Calculated properties

CuHf4P in No. 124
functional: DFT (r2SCAN)
average DOS within approximately ±0.4 eV of the Fermi level: 0.772 states/eV per atom

C3N3Nb2Zr4 in No. 12
functional: DFT (PBEsol)
average DOS within approximately ±0.4 eV of the Fermi level: 0.266 states/eV per atom

S3Sn2Te in No. 156, neutral missing sulfur atom (site 5 of 6), calculated in a cell of 48 atoms
functional: DFT (r2SCAN)
average DOS within approximately ±0.4 eV of the Fermi level: 0.202 states/eV per atom

Ni3PtSi5 in No. 156, palladium-on-nickel substitution (next to 1 Pt and 7 Si), substituted fraction x = 1/12
functional: mBEEF
average DOS within approximately ±0.4 eV of the Fermi level: 0.290 states/eV per atom

Ag3Al in No. 12, cadmium-on-aluminum substitution, substituted fraction x = 1/8
functional: hybrid DFT (HSE06)
average DOS within approximately ±0.4 eV of the Fermi level: 0.242 states/eV per atom

CaSn2 in No. 166
functional: DFT (r2SCAN)
average DOS within approximately ±0.4 eV of the Fermi level: 0.187 states/eV per atom

Ga2In3Te5 in No. 12, antimony-on-indium substitution (site 1 of 2), with 16.7% antimony
functional: DFT (PBEsol)
average DOS within approximately ±0.4 eV of the Fermi level: 0.413 states/eV per atom

Au7CuIn2Sb2 in No. 12, neutral copper antisite on the indium site, calculated in a cell of 24 atoms
functional: hybrid DFT (HSE06)
average DOS within approximately ±0.4 eV of the Fermi level: 0.342 states/eV per atom

Ni2PdPtSi2 in No. 99, neutral silicon antisite on the platinum site, calculated in a cell of 24 atoms
functional: rVV10
average DOS within approximately ±0.4 eV of the Fermi level: 0.321 states/eV per atom

ReS5SeTa2 in No. 8, neutral sulfur antisite on the selenium site, calculated in a cell of 36 atoms
functional: r2SCAN+D3(BJ)
average DOS within approximately ±0.4 eV of the Fermi level: 0.382 states/eV per atom

Ba3ScNb2O9 in P-3m1, neutral Sc-on-Nb antisite, 45-atom cell
functional: HSE03
remark: doubtful: the average over energy may be far from the value at the Fermi level itself, and can even change the other way
average DOS within approximately ±0.4 eV of the Fermi level: 0.144 states/eV per atom

HfSe3Te3Zr2, antimony-on-tellurium substitution (site 3 of 3) in a sheet, substituted fraction x = 1/9
functional: optB88-vdW
average DOS within approximately ±0.4 eV of the Fermi level: 0.213 states/eV per atom

Al3Cu2Rh in No. 123
functional: r2SCAN+SOC
average DOS within approximately ±0.4 eV of the Fermi level: 0.312 states/eV per atom

La3RuIn in R3c, Mg substituting for In, 1 in 6
functional: HSEsol
average DOS within approximately ±0.4 eV of the Fermi level: 0.601 states/eV per atom

Co2NbRu4Ta in No. 123, neutral cobalt antisite on the ruthenium site, calculated in a cell of 32 atoms
functional: HISS
average DOS within approximately ±0.4 eV of the Fermi level: 0.652 states/eV per atom

FeGa in No. 166, cadmium-on-gallium substitution (site 1 of 3), substituted fraction x = 1/13
functional: N12
average DOS within approximately ±0.4 eV of the Fermi level: 0.803 states/eV per atom
degree of spin polarisation around EF: -38.22 %
total spin magnetic moment of the cell: 25.31 μ_B
maximum local spin moment: 2.190 μ_B

Se2TeY4 in No. 166, neutral selenium self-interstitial, calculated in a cell of 28 atoms
functional: rev-vdW-DF2
average DOS within approximately ±0.4 eV of the Fermi level: 0.501 states/eV per atom

Ca2Sb3Sr3 in No. 193, neutral strontium antisite on the calcium site, calculated in a cell of 32 atoms
functional: DFT (PBEsol)
average DOS within approximately ±0.4 eV of the Fermi level: 0.347 states/eV per atom

hafnium triselenide in No. 11
functional: optB88-vdW
average DOS within approximately ±0.4 eV of the Fermi level: 0.133 states/eV per atom

Al2GaHf in No. 139, neutral missing hafnium atom, calculated in a cell of 36 atoms
functional: r2SCAN+D3(BJ)-ATM
average DOS within approximately ±0.4 eV of the Fermi level: 0.321 states/eV per atom

NiCuGa4 in Fmmm, Zn substituting for Ni, 1 in 4
functional: DFT (LDA)
average DOS within approximately ±0.4 eV of the Fermi level: 0.397 states/eV per atom

AlB4Cr2V in No. 47, manganese-on-chromium substitution, substituted fraction x = 1/8
functional: DFT (r2SCAN)
average DOS within approximately ±0.4 eV of the Fermi level: 0.354 states/eV per atom

AlIr2TiY in No. 119, neutral missing yttrium atom, calculated in a cell of 25 atoms
functional: DFT (PBEsol)
average DOS within approximately ±0.4 eV of the Fermi level: 0.667 states/eV per atom

EuAgP in P63/mmc, Bi substituting for P, 1 in 8
functional: DFT (r2SCAN)
average DOS within approximately ±0.4 eV of the Fermi level: 1.890 states/eV per atom
degree of spin polarisation around EF: 99.01 %
total spin magnetic moment of the cell: 56 μ_B
maximum local spin moment: 6.911 μ_B

AsTi3 in No. 82
functional: r2SCAN+rVV10
average DOS within approximately ±0.4 eV of the Fermi level: 0.785 states/eV per atom

Sc2V3O8 in C2/m, F substituting for O (next to 1 Sc and 2 V), 1 in 16
functional: DFT (r2SCAN)
remark: doubtful: the average over energy may be far from the value at the Fermi level itself, and can even change the other way
average DOS within approximately ±0.4 eV of the Fermi level: 0.236 states/eV per atom

Ti4C2GeSn in P-6m2, In substituting for Sn, 1 in 4
functional: BEEF-vdW
average DOS within approximately ±0.4 eV of the Fermi level: 0.450 states/eV per atom

CHf4N4Ti in No. 87, arsenic-on-nitrogen substitution, substituted fraction x = 1/16
functional: DFT (PBEsol)
average DOS within approximately ±0.4 eV of the Fermi level: 0.318 states/eV per atom

FeScZr2 in No. 99, neutral zirconium antisite on the scandium site, calculated in a cell of 32 atoms
functional: r2SCAN+rVV10
average DOS within approximately ±0.4 eV of the Fermi level: 0.878 states/eV per atom

As2SiTi3Zr3 in No. 157, bismuth-on-arsenic substitution, substituted fraction x = 1/6
functional: r2SCAN+D3(BJ)
average DOS within approximately ±0.4 eV of the Fermi level: 0.528 states/eV per atom

Ni2P3Zr2 in No. 2, platinum-on-nickel substitution (site 1 of 2), substituted fraction x = 1/8
functional: DFT (PBEsol)
average DOS within approximately ±0.4 eV of the Fermi level: 0.444 states/eV per atom

CdPb3Zr5 in No. 193, neutral cadmium antisite on the lead site, calculated in a cell of 36 atoms
functional: DFT (r2SCAN)
average DOS within approximately ±0.4 eV of the Fermi level: 0.784 states/eV per atom